Task: estimate the PBEsol on r²SCAN geometries result for vanadium interstitial migration in Mo₂N (I4₁/amd) (remark: not checked against measurements; the host's order may not be its lowest; the perfect host can distort, which makes this less sure).
Answer: solution energy at the highest saddle (against bulk V) 4.76 eV

Q: What does PBEsol on r²SCAN geometries give for Ni migration by the interstitial mechanism in HfB2 (P6/mmm) (remark: not checked against measurements; may not be converged with the cell's size)?
A: The solution energy at the highest saddle (against bulk Ni) is 8.00 eV.

Task: estimate the PBEsol on r²SCAN geometries result for Zn interstitial migration in Zr (P6₃/mmc) (remark: not checked against measurements; a lower path may be missing).
Answer: solution energy at the highest saddle (against bulk Zn) 1.88 eV

Q: What does r2SCAN give for Mg migration by the interstitial mechanism in ZrB2 (P6/mmm) (remark: not checked against measurements; may not be converged with the cell's size)?
A: The solution energy at the highest saddle (against bulk Mg) is 12.67 eV.

Q: What does r2SCAN give for Ga interstitial migration in NTa (P6̄2m) (remark: not checked against measurements; may not be converged with the cell's size)?
A: The solution energy at the highest saddle (against bulk Ga) is 11.09 eV.

Task: estimate the optB86b-vdW on r²SCAN geometries result for Ga migration by the interstitial mechanism in WSi2 (I4/mmm) (remark: not checked against measurements; may not be converged with the cell's size; a lower, disordered structure isn't counted).
Answer: solution energy at the highest saddle (against bulk Ga) 6.59 eV

Q: What does PBEsol on r²SCAN geometries give for Sb interstitial migration in MoSi₂ (I4/mmm) (remark: not checked against measurements; may not be converged with the cell's size)?
A: The solution energy at the highest saddle (against bulk Sb) is 10.26 eV.

Task: estimate the RPBE on r²SCAN geometries result for Zn interstitial migration in Ta (Im3̄m) (remark: not checked against measurements).
Answer: solution energy at the highest saddle (against bulk Zn) 4.07 eV